{"formula": "rhombohedral Cd5SeTe4", "sg": "R3m, no. 160", "case": "As substitutional on Te (As_Te) (site 1 of 4), site fraction 1/16", "xc": "r2SCAN+rVV10", "remark": "doubtful: it includes the strain energy of another functional's geometry", "substitution energy [eV]": 1.6}